First-principles data

compound & symmetry & system & functional & (ρλ)_c [10⁻¹⁶ Ω m²] \\
\hline
Ta2CO & P3m1 & on the lattice of Ta2CN & r²SCAN & 86.52 \\
SrHfPt & P4/nmm, tetragonal & - & r²SCAN & 95.36 \\
BaSr3Pd & I4mm & - & r²SCAN & 40.36 \\
TiPtCu & P4/nmm, tetragonal & using the TiPtAu cell parameters & r²SCAN & 25.49 \\
Rh$_{2}$In$_{2}$Sn & P$\bar{3}$m1, trigonal & - & r²SCAN & 17.80 \\
AlB2-type magnesium diboride & P6/mmm, hexagonal & - & GGA-PBEsol & 10.49 \\
Ag2Si & R-3m & on the lattice of Li2Si & GGA-PBEsol & 21.74 \\
ScTiP & P4/nmm & - & r²SCAN & 27.34 \\
AuCuIn$_{4}$ & I422, tetragonal & - & r²SCAN & 8.115 \\
rhodium monoboride & P$\bar{6}$m2, hexagonal & - & GGA-PBEsol & 24.50 \\
BaAg2Ga3 & P6/mmm & on the lattice of BaAg2Sn3 & r²SCAN & 11.41 \\
LaRu$_{3}$B$_{2}$ & P6/mmm, hexagonal & - & GGA-PBEsol & 8.761 \\
La2RhCuC & P4/mmm & on the lattice of La2RhAuC & r²SCAN & 16.94 \\
SrAl4 & I4/mmm & on the lattice of SrMg4 & r²SCAN & 9.167 \\
TiCd$_{2}$ & P4/nmm, tetragonal & using the TiAg$_{2}$ cell parameters & GGA-PBEsol & 13.20 \\
Ca$_{4}$AuGa & P4/mmm, tetragonal & - & GGA-PBEsol & 20.94 \\